DFT results

Within r²SCAN+rVV10, the etch step (*NH)SiF(CH3)2 + HF(g) → *NH2 + SiF2(CH3)2(g) (HF breaking the last Si-N back bond) on single-silanol-terminated (101) surface of α-cristobalite SiO2 with a hydroxyl density of 4.9 nm⁻² (simulation box with 1.63 nm² in-plane area) (remark: not checked against measurements) is found to have a binding energy of the reactant to the surface (negative if bound) of -0.41 eV, an E(separated products) − E(separated reactants) of -0.60 eV, an energy of the adsorbed products relative to the separated reactants of -1.07 eV and a desorption energy E_des of the volatile product of 0.48 eV.

Within HSE06 ΔSCF on r²SCAN+rVV10 geometries, a surface Hf atom (bonded to 4 F and 4 O; 2.2 Å below the adsorbate-free surface's top heavy atom) beside intact adsorbed MeSH on fluorinated (-111) surface of monoclinic HfO2 with 18.3 F atoms per nm² (surface coverage 0.76 nm⁻²) (remark: its lab check passed, but had no case like this; the surface is metastable, as it has a lower form; a bond of the surface opens; less sure for a transition metal in a compound) is found to have a ΔE_B(Hf 4f7/2) relative to the substrate line of 1.00 eV.